With CCSD(T)//ωB97X-D3(BJ), we obtain for the gas-phase dissociative ionization e⁻ + SnHMe → SnMe⁺ + H + 2 e⁻ (remark: not checked against measurements) a thermochemical threshold energy at 0 K of 9.38 eV.

Calculations on gaseous GaF2(C2H4) (name: (ethylene)difluorogallium) with ωB97M-V//ωB97X-D3(BJ) (remark: not checked against measurements) yield an adiabatic electron affinity (the anion is in loosely held pieces) of 2.67 eV.

Calculations on O₂ adsorbed on unsupported graphene (intact molecule, surface coverage 0.77 nm^-2) with rev-vdW-DF2//r2SCAN+rVV10 (remark: not checked against measurements) yield an adsorption energy (negative if bound) of -0.11 eV.

Calculations on a Ga atom (in CH3Ga; bonded to C, and to 3 O of the surface) of the adsorbed product of the step O-H* + O-GaMe2* → (O)2GaMe* + CH4 (earlier: GaMe3 binds at O-H and loses Me as CH4) on amorphous InGaZnO₄ with 6.9 OH groups/nm² (0.86 nm⁻² coverage) with PBEsol ΔSCF on r2SCAN+rVV10 geometries (remark: not checked against measurements; one small patch, and a learned potential made the glass; the surface is metastable, as it has a lower form; the product may have lower forms) yield a core-level Ga 2p3/2 binding-energy shift (relative to Ga bonded to 3 C in gaseous GaMe3) of -1.13 eV.

Calculations on the reaction GeH4 → GeH3* + H* (with the H going to the surface's N, opening one of the surface's Si-N bonds) on a-Si₃N₄ with 4.3 NH₂/nm² and 4.3 NH/nm² (lateral cell area 1.16 nm², under 10 Pa of gas) with transition-state theory on r2SCAN+rVV10 (remark: this method missed its lab check on sticking probabilities; its edge-sharing tetrahedra may be unusually reactive; one patch of a glass that a learned potential made; the product can fall back, so it assumes a further step that takes 1 s; the slab has a lower form) yield a log10 of the net rate per site in s⁻¹, ignoring competing reactions (150 °C) of -12.7, a log10 of the net rate per site in s⁻¹, ignoring competing reactions (250 °C) of -12.3, a log10 of the net rate per site in s⁻¹, ignoring competing reactions (350 °C) of -12.1 and a log10 of the net rate per site in s⁻¹, ignoring competing reactions (450 °C) of -11.9.

Calculations on adsorbed N(CH₃)₂ on the N/Ti-terminated (100) surface of TiN (surface cell area 1.07 nm²) with rev-vdW-DF2 (remark: not checked against measurements; a forced packing, past saturation) yield a mean formation energy per adsorbate (6.5 per nm², against CH4(g), NH3(g) and H2(g)) of 1.97 eV.

Calculations on the Cl⁺ + Mn + 2e⁻ channel in the electron ionization of gas-phase MnCl with ωB97M-V//ωB97X-D3(BJ) (remark: not checked against measurements) yield a thermochemical threshold energy at 0 K of 16.32 eV.

With r2SCAN ΔSCF on r2SCAN+rVV10 geometries, we obtain for a C atom (in C6H17HfN2O; bonded to 3 H and N; one of 2 alike) of the adsorbed product of the step O-Hf(NEtMe)3* + H2O → O-Hf(NEtMe)2(OH)* + HNEtMe (earlier: Hf(NEtMe)4 binds at O-H and loses NEtMe as HNEtMe) on hydroxylated m-HfO₂(001) at a bridging OH coverage of 7.6 nm⁻² (0.95 nm⁻² coverage) (remark: its lab check passed, but had no case like this; the product may have lower forms) a core-level C 1s binding energy (from the vacuum level of the adsorbate-free surface, calibrated to one measured line) of 290.28 eV.

Calculations on an Al substitutional on Y complexed with H at an interstitial site in bixbyite Y₂O₃ (minimum-energy configuration at every charge state) with DFT (r2SCAN) (remark: the pair may not be bound; not checked against measurements) yield a transition level above valence band (+1/-1) of 2.96 eV, a pressure coefficient of the transition level's height above the valence band (+1/-1) of -13 meV/GPa and a pressure coefficient of the transition level's depth below the conduction band (+1/-1) of 40 meV/GPa.

With RPBE//rev-vdW-DF2, we obtain for the dissociation step *B2 → 2 *B on the (111) facet of NiSi terminated by both Ni and Si (remark: the saddle has no imaginary mode on a rigid slab; the barrier may be too low, as DFT didn't follow the whole path) an activation barrier from the adsorbed reactant of 0.46 eV.

With transition-state theory on CCSD(T)//PBE0-D3(BJ), we obtain for the gas-phase reaction HfF4 + H2O → HfF3(OH) + HF (remark: not checked against measurements; the saddle lies below the separated products; the barrier from the reactants' complex may be much higher) a log10 of the rate per molecule in s⁻¹ under 100 Pa of the co-reactant (200 °C) of 2.8, a log10 of the rate per molecule in s⁻¹ under 100 Pa of the co-reactant (300 °C) of 2.9 and a log10 of the rate per molecule in s⁻¹ under 100 Pa of the co-reactant (400 °C) of 3.0.

Calculations on phosphorus at the coincidence-lattice interface between Mo(110) and bcc Ta(110) (substituting on the most open Mo site, one solute atom per 0.63 nm², matched at 9:8 surface cells, rotated by 19.5°, Ta strained by 1.1% and 1.1%) with DFT (r2SCAN) (remark: not checked against measurements; an idealized interface, with no sites tried inside the Ta; an atom of the conductor has entered the other material) yield a segregation energy from a substitutional site in bulk Mo (negative if bound) of -1.98 eV.

Calculations on the gas-phase dissociation InCl2(NHtBu) → InCl2 + NHtBu with r2SCAN-D4//ωB97X-D3(BJ) (remark: not checked against measurements) yield a bond dissociation energy at 0 K of 2.47 eV.

With HSE06 on r2SCAN geometries, we obtain for a Zn atom (neighbours O at 1.94, 2.02, 2.03, 2.15 and 2.31 Å; nearest metal In at 2.94 Å; 2.32 Å from the defect) at interstitial H (charge +1; as a hydroxyl; nearest metals Zn at 2.3 Å, In at 2.4 Å, Ga at 2.5 Å, Zn at 2.7 Å and In at 3.0 Å) in amorphous mixed oxide of indium, gallium and zinc in the atomic proportions 4:2:3 (remark: such values missed their lab check; a learned potential made the glass; includes a lasting rearrangement of the glass; the sign means little, as η is near 1) a quadrupole coupling C_Q of ⁶⁷Zn of 18.8 MHz and a field-gradient asymmetry η of 0.96.

With rev-vdW-DF2 on r2SCAN+rVV10 geometries, we obtain for single Hf atom on freestanding 1T-PtSe₂ monolayer with two Se vacancies at nearest sites on opposite faces (remark: the same calculation in r2SCAN+rVV10 missed its lab check; a lower state that displaces an atom of the sheet isn't counted) a binding energy (at its deepest site, against the free atom, positive if bound) of 8.12 eV.

Calculations on reacted GaCl3 (split into ClGa (on Ru) and 2 × Cl (on Ru)) on bare Ru(0001) slab (0.99 nm⁻² coverage) with r2SCAN on r2SCAN+rVV10 geometries (remark: other products may be lower) yield a work function with the adsorbate of 5.39 eV.

Calculations on W on Hf's site in HfZrO4 (space group Pc) (an ordered alloy, in its lowest form at each charge) with DD-r2SCAN (remark: not checked against measurements) yield a transition level above valence band (+2/+1) of 3.34 eV, a pressure coefficient of the transition level's height above the valence band (+2/+1) of -1 meV/GPa and a pressure coefficient of the transition level's depth below the conduction band (+2/+1) of 14 meV/GPa.

With r2SCAN+rVV10, we obtain for a free-standing (11-20) film of 10 cation layers cut from wurtzite (P63mc) GaN (in-plane lattice relaxed, with areas as cut, bare) (remark: not checked against measurements) a spacing between cation layers 1 and 2 (counted from the surface, mean of both faces) of 1.330 Å, a spacing between cation layers 2 and 3 (counted from the surface, mean of both faces) of 1.655 Å, a spacing between cation layers 3 and 4 (counted from the surface, mean of both faces) of 1.569 Å, a spacing between cation layers 4 and 5 (counted from the surface, mean of both faces) of 1.595 Å and a spacing between cation layers 5 and 6 (counted from the surface, mean of both faces) of 1.585 Å.

With PBE0-D3(BJ), we obtain for the gas-phase reaction WCl6 + NH3 → WCl5(NH2) + HCl a magnitude of the transition state's imaginary frequency of 264 cm-1, a N-H distance in the transition state (breaking bond) of 1.133 Å, a W-Cl distance in the transition state (breaking bond) of 3.585 Å, a Cl-H distance in the transition state (forming bond) of 1.699 Å and a W-N distance in the transition state (forming bond) of 2.144 Å.

Calculations on the reaction Y* + 3 F* + 3 Hacac(g) → Y vacancy + Y(acac)3(g) + 3 HF(g) at a top Y atom (originally bonded to 8 F) on YF3(010) (1.66 nm² cell) with RPBE//r2SCAN+rVV10 (remark: r2SCAN+rVV10 missed its lab check on which materials etch) yield an overall reaction energy per atom removed of 2.89 eV.

Calculations on a C atom (in a molecule with no bond to the surface; bonded to 3 H and C; 0.5 Å below the adsorbate-free surface's top heavy atom) of intact adsorbed GaEt3 on amorphous SiO2 with 4.1 OH per nm² (coverage 0.69 per nm²) with r2SCAN ΔSCF on r2SCAN+rVV10 geometries (remark: not checked against measurements; one small patch, and a learned potential made the glass; the surface is metastable, as it has a lower form) yield a core-level C 1s binding-energy shift (relative to C bonded to 3 H and C in gaseous GaEt3) of -0.44 eV, an initial-state part of the C 1s shift (relative to C bonded to 3 H and C in gaseous GaEt3) of 0.46 eV and a final-state (screening) part of the C 1s shift (relative to C bonded to 3 H and C in gaseous GaEt3) of -0.90 eV.

Calculations on the reaction Ru(CH3C(O)CC(CH3)O)(acac)2* → Ru(acac)2* + CH3C(O)CC(CH3)O* on Al-terminated RuAl(100) (acac: acetylacetonate) with harmonic transition-state theory on rev-vdW-DF2 (remark: this method missed its lab check on barriers; close to its periodic image, so may depend on the cell's size) yield a log10 of the forward rate constant in s⁻¹ (200 °C) of 5.0, a log10 of the forward rate constant in s⁻¹ (300 °C) of 6.8 and a log10 of the forward rate constant in s⁻¹ (400 °C) of 8.0.

Calculations on rutile TiO2 with 2 Al for Ti and 1 O vacancy in 16 formula units (lowest arrangement found, (100) film at -1% biaxial strain, space group Cm) with r2SCAN+rVV10 (remark: not checked against measurements; the rutile cell can't hold a distortion that may lower it) yield a share of O in the valence band edge of 0.97, a share of Ti in the conduction band edge of 0.95 and a share of O in the conduction band edge of 0.05.

Calculations on gaseous SnI (name: tin monoiodide) with binary-encounter-Bethe (BEB) theory on Hartree-Fock orbitals with an ωB97M-V threshold (remark: not checked against measurements) yield an electron-impact ionization rate coefficient (Maxwellian electrons, kT = 2 eV) of 1.3e-15 m³/s, an electron-impact ionization rate coefficient (Maxwellian electrons, kT = 3 eV) of 6.8e-15 m³/s, an electron-impact ionization rate coefficient (Maxwellian electrons, kT = 5 eV) of 3e-14 m³/s and an electron-impact ionization rate coefficient (Maxwellian electrons, kT = 10 eV) of 1.1e-13 m³/s.